First-principles data

| formula | space group | case | theory | remark | result | expt. |
|---|---|---|---|---|---|---|
| AgBi₂Se₃Cl (010) | P2₁/m, No. 11 | film thickness 4.1 Å | HSE06 hybrid DFT | - | computed smallest direct gap 2.243 eV | - |
| Sr₂Ca₂SbBiO (100) | I4mm, No. 107 | film thickness 4.8 Å | vdW-DF3-opt2 | doubtful: it includes the strain energy of another functional's geometry | surface energy 0.83 J/m2 | - |
| CoCu₂Al₂ (110) | I4mm, No. 107 | film thickness 6.3 Å | r2SCAN meta-GGA | - | mean distance to the nearest neighbour 2.474 Å; distance between the film's outermost nuclei 4.393 Å; shortest distance between two atoms 2.419 Å | - |
| KAgSiF6 | P312 | neutral K interstitial, 27-atom cell | r2SCAN meta-GGA | - | largest shift of a host atom 2.205 Å | - |
| NdCo2P2 | I4/mmm | (100) surface, 7.6 Å film | SevenNet-0 (machine-learned potential) | - | surface energy 1.11 J/m2 | - |
| BaSr₄Ca | Amm2, No. 38 | - | DFT (PBEsol) | - | volume 51.1 Å³/atom | - |
| Zr₂MoB₆ (10-10) | P6/mmm, No. 191 | film thickness 9.3 Å | SG4 | doubtful: it includes the strain energy of another functional's geometry | surface energy 3.06 J/m2 | - |
| cubic TlMnCl₃ | - | - | r2SCAN+rVV10 | - | largest spin moment on one atom 4.461 μB | TlMnCl3 (phase not stated): ordered moment 4.7 μB (for Mn, 77 K) |
| KNbO₃ | Pm, No. 6 | Al dopant on a Nb site (Al_Nb), 1 of 8 replaced | DFT (PBEsol) | - | substitution energy 4.49 eV | - |
| Ca3Mg4La | P4/mmm | (110) surface, 11.1 Å film | MACE-MPA-0 (machine-learned potential) | - | surface energy 0.56 J/m2 | - |
| ordered MgS₀.₈Se₀.₂ (100) | I4/mmm, No. 139 | film thickness 3.7 Å | DFT-LDA | - | electron affinity 3.63 eV | - |
| Rb2HfF6 | P-3m1 | - | N12-SX | - | computed smallest direct gap 9.765 eV | - |
| SrCuZn2Ga | Imm2 | - | DFT (PBEsol) | - | elastic Debye temperature 263.1 K | - |
| ZnIn₈ | - | (100) film, slab thickness ca. 10 Å, Miller indices {110} in the underlying cubic lattice, Hg substitution at the outermost In positions | DFT (PBEsol) | - | work function 4.08 eV | - |
| SnGeSe3 | P21/c | sheet, 1 layer | r2SCAN+rVV10 | - | mean distance to the nearest neighbour 2.425 Å; height between the outermost atoms 7.651 Å; lattice constant a 7.137 Å; lattice constant b 10.98 Å | - |
| NbWAlC | P-3m1, No. 164 | Ge dopant on an Al site (Ge_Al), 1 of 8 replaced | r2SCAN meta-GGA | - | lattice constant a 3.071 Å; lattice constant c 13.56 Å; mean distance from the doped site to its 12 nearest neighbours 2.922 Å; change in volume per atom -0.035 % | - |
| L12 Fe₃Ni (111) | - | film thickness 8.0 Å | rVV10 | - | net moment 1.93 μB/atom | - |
| FeCr₂Se₄ (010) | C2/m, No. 12 | film thickness 9.0 Å | HSE06 hybrid DFT | - | largest spin moment on one atom 3.549 μB | - |
| Sr₂Ag₂NiO₂Se₂ | I4/mmm, No. 139 | - | PBEsol+DMFT | - | largest lasting moment of a d shell in the paramagnet 1.635 μB; largest instantaneous moment of a d shell 1.727 μB | - |
| alpha-GeSe | - | Sn dopant on a Se site (Sn_Se), 1 of 16 replaced | rVV10 | - | computed gap between filled and empty levels 0.073 eV | - |
| RuPtCoAl₃ | P4mm, No. 99 | - | DFT (PBEsol) | - | density of states within about 0.4 eV of the Fermi level 0.380 states/eV per atom; spin polarisation near the Fermi level 0.68 %; largest spin moment on one atom 0.301 μB | - |
| Au5AgGa2 | I4/mcm | neutral Ga vacancy, 32-atom cell, from the pure elements | DFT (PBEsol) | - | defect formation energy 0.40 eV | - |
| TiMoCo₆ | P4/mmm, No. 123 | - | r2SCAN meta-GGA | - | lattice constant a 3.547 Å; lattice constant c 7.087 Å | - |
| Y₄AuCu₂Zn | R-3m, No. 166 | - | optB88-vdW | - | density of states within about 0.4 eV of the Fermi level 0.757 states/eV per atom | - |